Computed values

formula  space group  case  method  remark  result
ordered Hf<sub>0.5</sub>Zr<sub>0.5</sub>O<sub>2</sub>  P2<sub>1</sub>  C incorporated on the Hf sublattice (C<sub>Hf</sub>), an ordered alloy  hybrid DFT (HSE06)  this charge state isn't settled  distance from the C atom to its nearest neighbour, O (charge +4) 1.26 Å; displacement of the C atom from the lattice site (charge +4) 1.31 Å
inverse spinel SnZn<sub>2</sub>O<sub>4</sub>  P4<sub>1</sub>22  interstitial C atom (C<sub>i</sub>)  hybrid DFT (HSE06)  -  distance from the C atom to its nearest neighbour, O (charge +4) 1.28 Å; distance from the C atom to its nearest neighbour, O (charge +2) 1.28 Å; distance from the C atom to its nearest neighbour, O (charge 0) 1.24 Å